Crystal	Space group	Case	Method	Mean distance to the nearest neighbour [Å]	Distance between the film's outermost nuclei [Å]	Shortest distance between two atoms [Å]
Ni-Cu compound Ni<sub>2</sub>Cu<sub>3</sub>	Immm, No. 71	(001) facet, 6.3 Å thick film	GGA-PBE	2.442	4.878	2.439
Fe-Co-Ni compound FeCoNi	I4mm, No. 107	(100) facet, 3.7 Å thick film	GGA-PBEsol	2.321	2.356	2.199